Calculated properties

Calculations on anatase TiO2 with 1 Al for Ti and 1 interstitial H in 8 formula units (lowest arrangement found, stress-free, space group P1, the ideal anatase cell's axes a ≤ b) with DFT (PBEsol) (remark: the same calculation in r2SCAN+rVV10 missed its lab check) yield a polar soft-mode frequency ωSM along a of 192 cm^-1, a soft phonon frequency for polarization along b of 143 cm^-1, a soft TO mode frequency for E ∥ c of 338 cm^-1, a soft-mode share of the a-axis lattice permittivity of 0.19, a soft-mode fraction of the ionic dielectric constant along b of 0.19 and a soft-mode dielectric strength normalised to the sum over all polar phonons (E ∥ c) of 0.30. Calculations on rutile-structured TiO2 ((101) film at -1% biaxial strain, space group P21/c, the ideal rutile cell's axes) with DFT-LDA (remark: the same calculation in r2SCAN+rVV10 missed its lab check; r2SCAN+rVV10 missed a lab check of how strain shifts anatase's soft mode; undoped rutile TiO2 comes out much too soft) yield a polar soft-mode frequency ωSM along a of 131 cm^-1, a soft phonon frequency for polarization along b of 146 cm^-1, a soft TO mode frequency for E ∥ c of 131 cm^-1, a soft-mode share of the a-axis lattice permittivity of 0.64, a soft-mode fraction of the ionic dielectric constant along b of 0.92 and a soft-mode dielectric strength normalised to the sum over all polar phonons (E ∥ c) of 0.51. Calculations on Sc-substituted rutile TiO2 with interstitial hydrogen (16-f.u. supercell, 1 Sc_Ti, 1 H_i) (most stable configuration found, cell and ions fully relaxed, P1 symmetry, ideal rutile axes (a ≤ b)) with DFT-LDA (remark: the same calculation in r2SCAN+rVV10 missed its lab check; the rutile cell can't hold a distortion that may lower it; functionals disagree on how polar it is; the cell is polar, so this may be a frozen ferroelectric's response; undoped rutile TiO2 comes out much too soft) yield a polar soft-mode frequency ωSM along a of 127 cm^-1, a soft phonon frequency for polarization along b of 127 cm^-1, a soft TO mode frequency for E ∥ c of 69 cm^-1, a soft-mode share of the a-axis lattice permittivity of 0.11, a soft-mode fraction of the ionic dielectric constant along b of 0.30 and a soft-mode dielectric strength normalised to the sum over all polar phonons (E ∥ c) of 0.21. Calculations on rocksalt MgO with 2 Mg replaced by Be in a supercell of 16 formula units (+2% biaxially strained (111) film modeled by one SQS, P1 space group, pseudocubic axes ordered a ≤ b ≤ c) with r2SCAN+rVV10 (remark: this method missed its lab check; r2SCAN+rVV10 missed a lab check of how strain shifts anatase's soft mode) yield a polar soft-mode frequency ωSM along a of 389 cm^-1, a soft phonon frequency for polarization along b of 389 cm^-1, a soft TO mode frequency for E ∥ c of 382 cm^-1, a soft-mode share of the a-axis lattice permittivity of 0.11, a soft-mode fraction of the ionic dielectric constant along b of 0.11 and a soft-mode dielectric strength normalised to the sum over all polar phonons (E ∥ c) of 0.14. Calculations on the 4-formula-unit SrTiO3 perovskite supercell with 3 Ba substituted for Sr (lowest arrangement found, (001) film clamped to the lattice of SrRuO3, space group P4mm, pseudocubic axes a ≤ b) with DFT-LDA (remark: the same calculation in r2SCAN+rVV10 missed its lab check; for one orientation of the dopants; the cell is polar, so this may be a frozen ferroelectric's response; r2SCAN+rVV10 missed a lab check of how strain shifts anatase's soft mode; omits the quantum motion that keeps real SrTiO3 non-polar) yield a polar soft-mode frequency ωSM along a of 105 cm^-1, a soft phonon frequency for polarization along b of 105 cm^-1, a soft TO mode frequency for E ∥ c of 174 cm^-1, a soft-mode share of the a-axis lattice permittivity of 0.11, a soft-mode fraction of the ionic dielectric constant along b of 0.11 and a soft-mode dielectric strength normalised to the sum over all polar phonons (E ∥ c) of 0.28. Calculations on the 12-formula-unit anatase TiO2 cell containing 2 Sc_Ti and 1 oxygen vacancy (V_O) (relaxed to zero stress, lowest-energy configuration sampled, SG P1, axes as in ideal anatase, a ≤ b) with DFT-LDA (remark: the same calculation in r2SCAN+rVV10 missed its lab check; the cell is polar, so this may be a frozen ferroelectric's response) yield a polar soft-mode frequency ωSM along a of 284 cm^-1, a soft phonon frequency for polarization along b of 77 cm^-1, a soft TO mode frequency for E ∥ c of 350 cm^-1, a soft-mode share of the a-axis lattice permittivity of 0.16, a soft-mode fraction of the ionic dielectric constant along b of 0.13 and a soft-mode dielectric strength normalised to the sum over all polar phonons (E ∥ c) of 0.17. Calculations on anatase TiO2 with 2 Al for Ti and 1 O vacancy in 8 formula units (lowest arrangement found, (001) film at +2% biaxial strain, space group P-1, the ideal anatase cell's axes a ≤ b) with r2SCAN+rVV10 (remark: this method missed its lab check; r2SCAN+rVV10 missed a lab check of how strain shifts anatase's soft mode) yield a polar soft-mode frequency ωSM along a of 350 cm^-1, a soft phonon frequency for polarization along b of 67 cm^-1, a soft TO mode frequency for E ∥ c of 67 cm^-1, a soft-mode share of the a-axis lattice permittivity of 0.11, a soft-mode fraction of the ionic dielectric constant along b of 0.23 and a soft-mode dielectric strength normalised to the sum over all polar phonons (E ∥ c) of 0.13. With DFT (PBEsol), we obtain for an anatase cell of 8 TiO2 units in which yttrium replaces 1 of the titanium atoms and chlorine replaces 1 of the oxygen atoms (relaxed to zero stress, lowest-energy configuration sampled, SG P1, axes as in ideal anatase, a ≤ b) (remark: the same calculation in r2SCAN+rVV10 missed its lab check; functionals give different space groups; the cell is polar, so this may be a frozen ferroelectric's response) a polar soft-mode frequency ωSM along a of 132 cm^-1, a soft phonon frequency for polarization along b of 36 cm^-1, a soft TO mode frequency for E ∥ c of 328 cm^-1, a soft-mode share of the a-axis lattice permittivity of 0.22, a soft-mode fraction of the ionic dielectric constant along b of 0.41 and a soft-mode dielectric strength normalised to the sum over all polar phonons (E ∥ c) of 0.14. With DFT-LDA, we obtain for perovskite-phase SrTiO3 ((001) film, -0.5% epitaxial strain, I4/mcm structure, pseudocubic cell with a ≤ b) (remark: the same calculation in r2SCAN+rVV10 missed its lab check; functionals disagree on whether it's polar; r2SCAN+rVV10 missed a lab check of how strain shifts anatase's soft mode; omits the quantum motion that keeps real SrTiO3 non-polar) a polar soft-mode frequency ωSM along a of 78 cm^-1, a soft phonon frequency for polarization along b of 78 cm^-1, a soft TO mode frequency for E ∥ c of 54 cm^-1, a soft-mode share of the a-axis lattice permittivity of 0.98, a soft-mode fraction of the ionic dielectric constant along b of 0.98 and a soft-mode dielectric strength normalised to the sum over all polar phonons (E ∥ c) of 1. Calculations on (Ga, Ta) co-doped rutile TiO2 with 1 Ga and 1 Ta on Ti sites in 8 formula units (most stable configuration found, cell and ions fully relaxed, Cm symmetry, ideal rutile axes (a ≤ b)) with DFT (PBEsol) (remark: the same calculation in r2SCAN+rVV10 missed its lab check; the cell is polar, so this may be a frozen ferroelectric's response; undoped rutile TiO2 comes out much too soft) yield a polar soft-mode frequency ωSM along a of 48 cm^-1, a soft phonon frequency for polarization along b of 48 cm^-1, a soft TO mode frequency for E ∥ c of 102 cm^-1, a soft-mode share of the a-axis lattice permittivity of 0.13, a soft-mode fraction of the ionic dielectric constant along b of 0.13 and a soft-mode dielectric strength normalised to the sum over all polar phonons (E ∥ c) of 0.19. With DFT (PBEsol), we obtain for the 8-formula-unit CaTiO3 perovskite supercell with 5 Zr substituted for Ti (single stress-free SQS cell, P1, axes apc ≤ bpc ≤ cpc) (remark: the same calculation in r2SCAN+rVV10 missed its lab check; the cell is polar, so this may be a frozen ferroelectric's response) a polar soft-mode frequency ωSM along a of 193 cm^-1, a soft phonon frequency for polarization along b of 73 cm^-1, a soft TO mode frequency for E ∥ c of 176 cm^-1, a soft-mode share of the a-axis lattice permittivity of 0.32, a soft-mode fraction of the ionic dielectric constant along b of 0.30 and a soft-mode dielectric strength normalised to the sum over all polar phonons (E ∥ c) of 0.12. Calculations on SrTiO3 perovskite with 2 Ga on Ti sites and 1 oxygen vacancy per 4 f.u. (lowest arrangement found, stress-free, space group Amm2, pseudocubic axes a ≤ b ≤ c) with DFT-LDA (remark: the same calculation in r2SCAN+rVV10 missed its lab check; its symmetry isn't settled; omits the quantum motion that keeps real SrTiO3 non-polar) yield a polar soft-mode frequency ωSM along a of 20 cm^-1, a soft phonon frequency for polarization along b of 98 cm^-1, a soft TO mode frequency for E ∥ c of 116 cm^-1, a soft-mode share of the a-axis lattice permittivity of 0.17, a soft-mode fraction of the ionic dielectric constant along b of 0.28 and a soft-mode dielectric strength normalised to the sum over all polar phonons (E ∥ c) of 0.35. Calculations on perovskite-phase CaHfO3 ((001) film, +2% epitaxial strain, P21/m structure, pseudocubic cell with a ≤ b) with r2SCAN+rVV10 (remark: this method missed its lab check; r2SCAN+rVV10 missed a lab check of how strain shifts anatase's soft mode) yield a polar soft-mode frequency ωSM along a of 109 cm^-1, a soft phonon frequency for polarization along b of 80 cm^-1, a soft TO mode frequency for E ∥ c of 170 cm^-1, a soft-mode share of the a-axis lattice permittivity of 0.18, a soft-mode fraction of the ionic dielectric constant along b of 0.39 and a soft-mode dielectric strength normalised to the sum over all polar phonons (E ∥ c) of 0.10. With DFT (PBEsol), we obtain for rutile-structured TiO2 ((110) film clamped to the lattice of IrO2, space group Cmm2, the ideal rutile cell's axes a ≤ b) (remark: the same calculation in r2SCAN+rVV10 missed its lab check; the cell is polar, so this may be a frozen ferroelectric's response; r2SCAN+rVV10 missed a lab check of how strain shifts anatase's soft mode; undoped rutile TiO2 comes out much too soft) a polar soft-mode frequency ωSM along a of 165 cm^-1, a soft phonon frequency for polarization along b of 165 cm^-1, a soft TO mode frequency for E ∥ c of 262 cm^-1, a soft-mode share of the a-axis lattice permittivity of 0.45, a soft-mode fraction of the ionic dielectric constant along b of 0.45 and a soft-mode dielectric strength normalised to the sum over all polar phonons (E ∥ c) of 0.89. Calculations on rutile-phase TiO2 containing 2 In in place of Ti and 1 vacant O site per 12 formula units (zero-stress geometry in Pm, lowest-energy atomic arrangement found, directions of the perfect rutile cell, taking a ≤ b) with DFT-LDA (remark: the same calculation in r2SCAN+rVV10 missed its lab check; the rutile cell can't hold a distortion that may lower it; the cell is polar, so this may be a frozen ferroelectric's response; undoped rutile TiO2 comes out much too soft) yield a polar soft-mode frequency ωSM along a of 213 cm^-1, a soft phonon frequency for polarization along b of 213 cm^-1, a soft TO mode frequency for E ∥ c of 65 cm^-1, a soft-mode share of the a-axis lattice permittivity of 0.36, a soft-mode fraction of the ionic dielectric constant along b of 0.36 and a soft-mode dielectric strength normalised to the sum over all polar phonons (E ∥ c) of 0.55. With r2SCAN+rVV10, we obtain for a periodic (101) heterostructure of rutile-structured TiO2 and SnO2 (1 cation layers alternating with 1, unstressed Pc phase, parent rutile axes) (remark: this method missed its lab check; the cell is polar, so this may be a frozen ferroelectric's response; undoped rutile TiO2 comes out much too soft) a polar soft-mode frequency ωSM along a of 114 cm^-1, a soft phonon frequency for polarization along b of 107 cm^-1, a soft TO mode frequency for E ∥ c of 114 cm^-1, a soft-mode share of the a-axis lattice permittivity of 0.22, a soft-mode fraction of the ionic dielectric constant along b of 0.49 and a soft-mode dielectric strength normalised to the sum over all polar phonons (E ∥ c) of 0.18. With DFT (PBEsol), we obtain for rutile TiO2 with 1 Nd for Ti and 1 F for O in 8 formula units (lowest arrangement found, stress-free, space group P1, the ideal rutile cell's axes a ≤ b) (remark: the same calculation in r2SCAN+rVV10 missed its lab check; the rutile cell is partly reconstructed; the cell is polar, so this may be a frozen ferroelectric's response; undoped rutile TiO2 comes out much too soft) a polar soft-mode frequency ωSM along a of 213 cm^-1, a soft phonon frequency for polarization along b of 213 cm^-1, a soft TO mode frequency for E ∥ c of 213 cm^-1, a soft-mode share of the a-axis lattice permittivity of 0.35, a soft-mode fraction of the ionic dielectric constant along b of 0.29 and a soft-mode dielectric strength normalised to the sum over all polar phonons (E ∥ c) of 0.08. Calculations on perovskite-phase SrZrO3 ((111) film, -2% epitaxial strain, P21/c structure, pseudocubic cell with a ≤ b ≤ c) with DFT (PBEsol) (remark: the same calculation in r2SCAN+rVV10 missed its lab check; r2SCAN+rVV10 missed a lab check of how strain shifts anatase's soft mode) yield a polar soft-mode frequency ωSM along a of 120 cm^-1, a soft phonon frequency for polarization along b of 195 cm^-1, a soft TO mode frequency for E ∥ c of 195 cm^-1, a soft-mode share of the a-axis lattice permittivity of 0.19, a soft-mode fraction of the ionic dielectric constant along b of 0.19 and a soft-mode dielectric strength normalised to the sum over all polar phonons (E ∥ c) of 0.19. With r2SCAN+rVV10, we obtain for rutile TiO2 with 2 Al for Ti and 1 O vacancy in 16 formula units (lowest arrangement found, (101) film at 0% biaxial strain, space group Fmm2, the ideal rutile cell's axes) (remark: this method missed its lab check; functionals give different space groups; for one orientation of the dopants; the cell is polar, so this may be a frozen ferroelectric's response; r2SCAN+rVV10 missed a lab check of how strain shifts anatase's soft mode; undoped rutile TiO2 comes out much too soft) a polar soft-mode frequency ωSM along a of 80 cm^-1, a soft phonon frequency for polarization along b of 80 cm^-1, a soft TO mode frequency for E ∥ c of 34 cm^-1, a soft-mode share of the a-axis lattice permittivity of 0.47, a soft-mode fraction of the ionic dielectric constant along b of 0.47 and a soft-mode dielectric strength normalised to the sum over all polar phonons (E ∥ c) of 0.83. Calculations on perovskite-phase LaAlO3 ((001) film, -2% epitaxial strain, I4/mcm structure, pseudocubic cell with a ≤ b) with r2SCAN+rVV10 (remark: this method missed its lab check; r2SCAN+rVV10 missed a lab check of how strain shifts anatase's soft mode) yield a polar soft-mode frequency ωSM along a of 196 cm^-1, a soft phonon frequency for polarization along b of 196 cm^-1, a soft TO mode frequency for E ∥ c of 189 cm^-1, a soft-mode share of the a-axis lattice permittivity of 0.76, a soft-mode fraction of the ionic dielectric constant along b of 0.76 and a soft-mode dielectric strength normalised to the sum over all polar phonons (E ∥ c) of 0.78. Calculations on Ruddlesden-Popper-type Sr3Ti2O7 with barium substituting for 2 of the strontium atoms in 2 formula units (lowest arrangement found, stress-free, space group I4/mmm, the ideal Ruddlesden-Popper cell's axes a ≤ b) with DFT-LDA (remark: the same calculation in r2SCAN+rVV10 missed its lab check) yield a polar soft-mode frequency ωSM along a of 104 cm^-1, a soft phonon frequency for polarization along b of 104 cm^-1, a soft TO mode frequency for E ∥ c of 211 cm^-1, a soft-mode share of the a-axis lattice permittivity of 0.13, a soft-mode fraction of the ionic dielectric constant along b of 0.13 and a soft-mode dielectric strength normalised to the sum over all polar phonons (E ∥ c) of 0.28. With DFT (PBEsol), we obtain for rutile TiO2 with 2 Ga for Ti and 2 Ta for Ti in 8 formula units (lowest arrangement found, stress-free, space group Cm, the ideal rutile cell's axes a ≤ b) (remark: the same calculation in r2SCAN+rVV10 missed its lab check; functionals disagree on whether it's polar; the cell is polar, so this may be a frozen ferroelectric's response; undoped rutile TiO2 comes out much too soft) a polar soft-mode frequency ωSM along a of 42 cm^-1, a soft phonon frequency for polarization along b of 42 cm^-1, a soft TO mode frequency for E ∥ c of 108 cm^-1, a soft-mode share of the a-axis lattice permittivity of 0.65, a soft-mode fraction of the ionic dielectric constant along b of 0.65 and a soft-mode dielectric strength normalised to the sum over all polar phonons (E ∥ c) of 0.35. Calculations on Ruddlesden-Popper Ba3Hf2O7 ((001) film at +2% biaxial strain, space group Cmcm, the ideal Ruddlesden-Popper cell's axes a ≤ b) with DFT (PBEsol) (remark: the same calculation in r2SCAN+rVV10 missed its lab check; functionals give different space groups; r2SCAN+rVV10 missed a lab check of how strain shifts anatase's soft mode) yield a polar soft-mode frequency ωSM along a of 76 cm^-1, a soft phonon frequency for polarization along b of 76 cm^-1, a soft TO mode frequency for E ∥ c of 117 cm^-1, a soft-mode share of the a-axis lattice permittivity of 0.43, a soft-mode fraction of the ionic dielectric constant along b of 0.43 and a soft-mode dielectric strength normalised to the sum over all polar phonons (E ∥ c) of 0.28. Calculations on (Nd, Ta) co-doped rutile TiO2 with 1 Nd and 1 Ta on Ti sites in 8 formula units (most stable configuration found, cell and ions fully relaxed, P1 symmetry, ideal rutile axes (a ≤ b)) with DFT (PBEsol) (remark: the same calculation in r2SCAN+rVV10 missed its lab check; functionals give different forms of the rutile cell; the cell is polar, so this may be a frozen ferroelectric's response; undoped rutile TiO2 comes out much too soft) yield a polar soft-mode frequency ωSM along a of 227 cm^-1, a soft phonon frequency for polarization along b of 210 cm^-1, a soft TO mode frequency for E ∥ c of 101 cm^-1, a soft-mode share of the a-axis lattice permittivity of 0.17, a soft-mode fraction of the ionic dielectric constant along b of 0.14 and a soft-mode dielectric strength normalised to the sum over all polar phonons (E ∥ c) of 0.33. Calculations on Ca2ZrO4 in the Ruddlesden-Popper structure ((001) film, in-plane strain εxx = εyy = 0%, space group Pbca, ideal RP cell frame with a ≤ b) with r2SCAN+rVV10 (remark: this method missed its lab check; r2SCAN+rVV10 missed a lab check of how strain shifts anatase's soft mode) yield a polar soft-mode frequency ωSM along a of 96 cm^-1, a soft phonon frequency for polarization along b of 96 cm^-1, a soft TO mode frequency for E ∥ c of 204 cm^-1, a soft-mode share of the a-axis lattice permittivity of 0.14, a soft-mode fraction of the ionic dielectric constant along b of 0.14 and a soft-mode dielectric strength normalised to the sum over all polar phonons (E ∥ c) of 0.31. Calculations on the 8-formula-unit anatase TiO2 supercell with 1 Sn substituted for Ti ((101) film at +2% biaxial strain, space group Cm, the ideal anatase cell's axes) with DFT (PBEsol) (remark: the same calculation in r2SCAN+rVV10 missed its lab check; r2SCAN+rVV10 missed a lab check of how strain shifts anatase's soft mode) yield a polar soft-mode frequency ωSM along a of 125 cm^-1, a soft phonon frequency for polarization along b of 41 cm^-1, a soft TO mode frequency for E ∥ c of 154 cm^-1, a soft-mode share of the a-axis lattice permittivity of 0.14, a soft-mode fraction of the ionic dielectric constant along b of 0.16 and a soft-mode dielectric strength normalised to the sum over all polar phonons (E ∥ c) of 0.11. Calculations on Mg-doped rutile TiO2 (1 Mg on Ti sites and 1 on interstitial sites per 16 f.u.) (most stable configuration found, cell and ions fully relaxed, Cm symmetry, ideal rutile axes (a ≤ b)) with r2SCAN+rVV10 (remark: this method missed its lab check; the rutile cell can't hold a distortion that may lower it; undoped rutile TiO2 comes out much too soft) yield a polar soft-mode frequency ωSM along a of 138 cm^-1, a soft phonon frequency for polarization along b of 89 cm^-1, a soft TO mode frequency for E ∥ c of 187 cm^-1, a soft-mode share of the a-axis lattice permittivity of 0.24, a soft-mode fraction of the ionic dielectric constant along b of 0.16 and a soft-mode dielectric strength normalised to the sum over all polar phonons (E ∥ c) of 0.14. With DFT (PBEsol), we obtain for SrTiO3 perovskite with 1 Ca on Ti sites and 1 oxygen vacancy per 4 f.u. (lowest-energy config. found, stress = 0, SG Cm, pseudocubic a ≤ b ≤ c) (remark: the same calculation in r2SCAN+rVV10 missed its lab check; the perovskite cell is partly reconstructed; the cell is polar, so this may be a frozen ferroelectric's response; omits the quantum motion that keeps real SrTiO3 non-polar) a polar soft-mode frequency ωSM along a of 144 cm^-1, a soft phonon frequency for polarization along b of 123 cm^-1, a soft TO mode frequency for E ∥ c of 187 cm^-1, a soft-mode share of the a-axis lattice permittivity of 0.15, a soft-mode fraction of the ionic dielectric constant along b of 0.35 and a soft-mode dielectric strength normalised to the sum over all polar phonons (E ∥ c) of 0.13. Calculations on a periodic (110) heterostructure of rutile-structured TiO2 and ZrO2 (alternating 1 and 3 cation layers, stress-free, space group Pm, axes of the ideal rutile cell with a ≤ b) with DFT-LDA (remark: the same calculation in r2SCAN+rVV10 missed its lab check; the cell is polar, so this may be a frozen ferroelectric's response; undoped rutile TiO2 comes out much too soft) yield a polar soft-mode frequency ωSM along a of 177 cm^-1, a soft phonon frequency for polarization along b of 177 cm^-1, a soft TO mode frequency for E ∥ c of 253 cm^-1, a soft-mode share of the a-axis lattice permittivity of 0.31, a soft-mode fraction of the ionic dielectric constant along b of 0.31 and a soft-mode dielectric strength normalised to the sum over all polar phonons (E ∥ c) of 0.31. Calculations on perovskite-phase LaLuO3 ((001)-oriented film under 0% biaxial strain, Pnma phase, pseudocubic axes with a ≤ b) with DFT (PBEsol) (remark: the same calculation in r2SCAN+rVV10 missed its lab check; r2SCAN+rVV10 missed a lab check of how strain shifts anatase's soft mode) yield a polar soft-mode frequency ωSM along a of 127 cm^-1, a soft phonon frequency for polarization along b of 85 cm^-1, a soft TO mode frequency for E ∥ c of 127 cm^-1, a soft-mode share of the a-axis lattice permittivity of 0.21, a soft-mode fraction of the ionic dielectric constant along b of 0.45 and a soft-mode dielectric strength normalised to the sum over all polar phonons (E ∥ c) of 0.21. Calculations on perovskite CaTiO3 with 1 Ga for Ti and 1 interstitial H in 8 formula units (lowest arrangement found, stress-free, space group P1, pseudocubic axes a ≤ b ≤ c) with DFT-LDA (remark: the same calculation in r2SCAN+rVV10 missed its lab check; the cell is polar, so this may be a frozen ferroelectric's response) yield a polar soft-mode frequency ωSM along a of 129 cm^-1, a soft phonon frequency for polarization along b of 129 cm^-1, a soft TO mode frequency for E ∥ c of 97 cm^-1, a soft-mode share of the a-axis lattice permittivity of 0.17, a soft-mode fraction of the ionic dielectric constant along b of 0.15 and a soft-mode dielectric strength normalised to the sum over all polar phonons (E ∥ c) of 0.16. Calculations on a CaTiO3-based perovskite alloy with 1 Sc on the Ti sublattice and 1 F on the O sublattice per 8 formula units (minimum-energy configuration among those sampled, fully optimized, P1 symmetry, a ≤ b ≤ c in pseudocubic notation) with r2SCAN+rVV10 (remark: this method missed its lab check; functionals disagree on how polar it is; the cell is polar, so this may be a frozen ferroelectric's response) yield a polar soft-mode frequency ωSM along a of 89 cm^-1, a soft phonon frequency for polarization along b of 78 cm^-1, a soft TO mode frequency for E ∥ c of 89 cm^-1, a soft-mode share of the a-axis lattice permittivity of 0.29, a soft-mode fraction of the ionic dielectric constant along b of 0.55 and a soft-mode dielectric strength normalised to the sum over all polar phonons (E ∥ c) of 0.10.